ScHf2Fe9 (R-3m), -4.5% uniaxial strain parallel to [0001] | vdW-DF2 | average DOS within approximately ±0.4 eV of the Fermi level 1.163 states/eV per atom | spin polarization near the Fermi level -10.09 % | maximum local spin moment 1.651 μ_B